Task: estimate the HISS result for a Si dangling bond back-bonded to three C atoms near the interface of SiO2 on the polar (0001) and (000-1) faces of 4H-SiC (0.8 Å into the 4H-SiC from interface 1, the Si face, (0001), of 4H-SiC against SiO2, total charge 0, reaction: Si-H + HF → Si-F + H2) (remark: one path at one site in one model; not checked against measurements).
Answer: forward energy barrier 1.61 eV, barrier height for the reverse reaction 2.12 eV and reaction energy -0.51 eV